Computed values

- C9H11Cd2NO13 (P-1), (001) surface, ending in half a plane of H over H2O, from the bulk band edges: r2SCAN+rVV10 electron affinity 3.01 eV
- orthorhombic InAsS3 (Pnma), F-on-S substitution, growth environment most conducive to this defect, lattice site 4c (0.0, 0.25, 0.88): r2SCAN+rVV10 with HSE06 band edges (remark: further charges may be stable) formation energy E_f of the defect with charge +1 for a Fermi level at the top of the valence band -0.99 eV
- chalcopyrite copper aluminium diselenide, Al interstitial: r2SCAN with HSE06 band edges zero-phonon transition energy for hole capture by the q = -1 defect 1.57 eV, relaxation energy for hole capture in charge state -1 0.40 eV, average phonon energy ⟨ħω⟩ for hole trapping at a defect of charge -1 23 meV, lower bound on the Huang–Rhys factor S for hole capture in charge state -1 17.7, classical activation barrier to radiationless hole capture at a centre of charge -1 0.85 eV, luminescence peak if a centre of charge -1 captures a hole radiatively 1.17 eV
- rhombohedral SnLa3O6 (R-3), (10-11) facet, outermost layer half a layer of Sn, subsurface O: r2SCAN empty surface state depth below EC 0.17 eV, direction-averaged surface stress (tensile positive) 0.0 N/m
- cubic ordered CdTe0.25Se0.75 (P-43m), Cd hopping between interstitial positions, ion charge: 2, path: the easiest: r2SCAN+rVV10 on a learned potential's paths migration barrier 0.38 eV
- tetragonal Cu2Te2O5Cl2 (P-4), (110) facet, outermost layer O, subsurface Cl, from the bulk band edges: r2SCAN valence band maximum below the vacuum level 6.64 eV
- orthorhombic AuTh (Cmcm), (001) facet, outermost layer AuTh, subsurface AuTh: r2SCAN work function 3.31 eV
- NaCl-type dysprosium monoantimonide, (110) facet, outermost layer DySb, subsurface DySb: r2SCAN+rVV10 work function 4.10 eV
- monoclinic AgGeSiP3 (Cm), Sr-on-Ag substitution, Δμ at the growth limit of lowest defect ΔHf: r2SCAN with HSE06 band edges (remark: further charges may be stable) formation energy for EF in the middle of the band gap 2.56 eV
- orthorhombic beryllium silicon nitride (Pna2_1), Fe-on-Be substitution: r2SCAN with HSE06 band edges emission linewidth at 300 K for electron capture by the +1 charge state 0.59 eV
- Ni0.375Mg0.625MoO4 (P2/c), random alloy: r2SCAN+U E_form -2.15 eV atom⁻¹
- InN (F-43m), interstitial In: HSE06 (remark: further charges may be stable) charge-state transition level (3+/2+) referenced to the VBM 0.42 eV, charge-state transition level (3+/2+) under the CBM 0.05 eV, charge-state transition level (2+/+) referenced to the VBM 0.45 eV, charge-state transition level (2+/+) under the CBM 0.02 eV, charge-state transition level (+/0) referenced to the VBM 0.47 eV, charge-state transition level (+/0) under the CBM 0.00 eV